{"formula": "BaBeSbH", "sg": "P3m1", "case": "in the SrBeSbH lattice", "xc": "r2SCAN0", "calculated smallest direct gap [eV]": 3.519}
{"formula": "CuCd2GaS4", "sg": "I-4", "xc": "hybrid DFT (HSE06)", "calculated smallest direct gap [eV]": 1.836, "hole mass (harmonic mean over directions) [m_e]": 0.468}
{"formula": "Y2ScGaN4", "sg": "R3m", "xc": "DFT (r2SCAN)", "calculated smallest direct gap [eV]": 1.799}
{"formula": "10H-carborundum", "sg": "P3m1", "case": "(10-10) in-plane biaxial strain of +1%, no out-of-plane cell relaxation", "xc": "DFT (LDA)", "calculated smallest direct gap [eV]": 3.125, "measured": "unstrained SiC (cubic, F-43m): smallest direct gap 6.0 eV (300 K)"}
{"formula": "InGaAlAs3", "sg": "P3m1", "xc": "N12", "calculated smallest direct gap [eV]": 0.269}
{"formula": "CuIn3Sb2Te2", "sg": "P-4m2", "case": "-1% uniaxial deformation along [100]", "xc": "HISS", "calculated smallest direct gap [eV]": 0.886, "energy relative to the unstrained cell [meV/atom]": 0.685, "uniaxial stress, positive in tension [GPa]": -0.683}
{"formula": "SrPdF6", "sg": "Fm-3m", "case": "(001)-plane biaxial strain: +1%", "xc": "mBEEF", "calculated smallest direct gap [eV]": 2.921}
{"formula": "SiC2N4", "sg": "Pn-3m", "case": "at 3 GPa", "xc": "r2SCAN+D4", "calculated smallest direct gap [eV]": 4.894}
{"formula": "InAl2P3", "sg": "I-4m2", "case": "at 4 GPa", "xc": "DFT (r2SCAN)", "calculated smallest direct gap [eV]": 2.066}
{"formula": "KCaAs", "sg": "P4/nmm", "case": "in the KCaP lattice", "xc": "hybrid DFT (HSE06)", "calculated smallest direct gap [eV]": 2.548}
{"formula": "AgCuCdGeS4", "sg": "I-4", "xc": "HISS+SOC", "calculated smallest direct gap [eV]": 2.002}
{"formula": "CaIn2Se4", "sg": "I422", "xc": "GW (G0W0 from r2SCAN)", "calculated smallest direct gap [eV]": 2.868}
{"formula": "YTeF", "sg": "P4/nmm", "xc": "TPSS", "calculated smallest direct gap [eV]": 0.692}
{"formula": "Pb4Cd2Se5Te", "sg": "P-3m1", "case": "-0.75% biaxial strain in the (0001) plane", "xc": "DFT (r2SCAN)", "calculated smallest direct gap [eV]": 0.804}
{"formula": "Cs2PoI6", "sg": "I4/m", "case": "(001)-plane biaxial strain: +3%", "xc": "HSEsol", "calculated smallest direct gap [eV]": 2.496}
{"formula": "Sn3SeS5", "sg": "R3", "xc": "QSGW", "calculated smallest direct gap [eV]": 2.685}
{"formula": "BaVSbO6", "sg": "P312", "xc": "evGW0@PBEsol", "calculated smallest direct gap [eV]": 3.966}
{"formula": "Cu2CdGeS2Se2", "sg": "Fmm2", "case": "(001)-plane biaxial strain: -3.6%", "xc": "hybrid DFT (HSE06)", "calculated smallest direct gap [eV]": 1.312, "energy relative to the unstrained cell [meV/atom]": 15.13, "mean in-plane stress, positive in tension [GPa]": -3.188}
{"formula": "CaBi2HfO6", "sg": "R3", "case": "(0001)-plane biaxial strain: -1.2%", "xc": "GW (G0W0 from r2SCAN)", "calculated smallest direct gap [eV]": 4.547}
{"formula": "Ag2LiAsSe4", "sg": "I-4", "xc": "HSEsol", "calculated smallest direct gap [eV]": 1.368, "hole mass (harmonic mean over directions) [m_e]": 0.423}
{"formula": "YSc4GaN6", "sg": "Pmmm", "xc": "DFT-PBEsol", "calculated smallest direct gap [eV]": 0.198}
{"formula": "SrBr3", "sg": "P-1", "xc": "hybrid DFT (HSE06)", "calculated smallest direct gap [eV]": 2.701}
{"formula": "ScAl3O6", "sg": "P-6m2", "case": "in the ScGa3O6 lattice", "xc": "HSE12", "calculated smallest direct gap [eV]": 5.242}
{"formula": "orthorhombic Sb2Se3", "sg": "Pnma", "case": "-3% biaxial strain in the (010) plane, other dimensions held", "xc": "sX-LDA", "calculated smallest direct gap [eV]": 1.102, "measured": "unstrained Sb2Se3 (orthorhombic, Pnma): smallest direct gap 1.17 eV (298 K)"}